Simulation summary

crystal, case, method, remark, oxygen-17 quadrupolar coupling C_Q [MHz]
InGaZnO4 with an amorphous structure, "O atom (bonded to 2 In, 1 Ga and 1 Zn at 1.89 to 2.20 Å), no defects, quench #4", LAK on r2SCAN geometries, such values missed their lab check; a learned potential made the glass, 2.11